Calculated properties

diamond cubic elemental silicon (Fd-3m, cubic), iridium at an interstitial site (Irᵢ), charge 0, spin 1/2, about Cs symmetry, nucleus: Si with 4 Si at 2.35 to 2.37 Å, 3.8 Å from the atom with the most spin, mean of 2 alike by HSE06 hybrid DFT => site spin magnetisation (Voronoi-cell integration) 0.015 electrons, l = 0 projected spin population in the atom's PAW sphere 0.002 electrons, Np↑ − Np↓ in the atom's PAW sphere 0.006 electrons
4H-SiC (P63mc), vacancy of C next to a vacancy of C, 4H polytype, charge +1, spin 1/2, on the hexagonal site of C and the quasi-cubic site of C, about Cs symmetry, nucleus: Si with 2 C at 2.02 to 2.03 Å and 3 Si at 2.38 to 2.64 Å, 2.62 Å from the atom with the most spin by DD-PBE0 on HSE06 geometries => site spin magnetisation (Voronoi-cell integration) 0.103 electrons
monoclinic hafnium(IV) oxide, hydrogen at an interstitial site neighboring fluorine at an interstitial site (Hᵢ–Fᵢ), charge +1, spin 1/2, about C1 symmetry, nucleus: Hf with 7 O at 2.05 to 2.24 Å, 3.06 Å from the atom with the most spin by PBEsol on HSE06 geometries => site spin magnetisation (Voronoi-cell integration) -0.005 electrons
β-trisilicon tetranitride (P6₃/m, hexagonal), tantalum at an interstitial site (Taᵢ), charge -2, spin 1/2, about C1 symmetry, nucleus: Si with 4 N at 1.71 to 1.75 Å, 3.46 Å from the atom with the most spin, mean of 2 alike by HSE06 hybrid DFT (remark: a lower, rearranged state exists) => site spin magnetisation (Voronoi-cell integration) 0.003 electrons, l = 0 projected spin population in the atom's PAW sphere 0.001 electrons